1. CoSi2 (Fm-3m): r2SCAN mean net atomic charge of Co from Bader (QTAIM) analysis -1.23 e, mean net atomic charge of Si from Bader (QTAIM) analysis 0.62 e